Calculated properties

When the reaction O-H* + Ge2H6 → O-GeH2(GeH3)* + H2 on amorphous SiO2 after drying, with exposed, strained Si and a free OH coverage of 1.4 per nm² (A = 1.45 nm², P = 10 Pa) is calculated with transition-state theory on HSE06-D3(BJ)//r²SCAN+rVV10 (remark: r2SCAN+rVV10 missed its lab check on sticking probabilities; one patch of a glass that a learned potential made; the slab has a lower form; with estimated vibrations), the lg(k/s⁻¹) for the reaction starting from the adsorbed state, 250 °C is -8.2.